With r²SCAN, we obtain for GaAlB2N4 [Cm] ((100)-plane biaxial strain: -3%, cell clamped out of plane) a me* of 0.58 mₑ.
Calculations on a two-dimensional structure of Hf2ZrS2Se4 (uniaxially strained in-plane by +2.25%, normal to a shortest lattice vector) with optB86b-vdW (remark: doubtful) yield a me* of 0.42 mₑ.
Calculations on InAlPAs [R3m] ((0001) plane strained biaxially by -1.5%) with DFT-LDA yield a me* of 0.07 mₑ.
Calculations on In3GaSe3S [P3m1] ((0001) plane strained biaxially by -1%) with GLLB-SC yield a me* of 0.13 mₑ.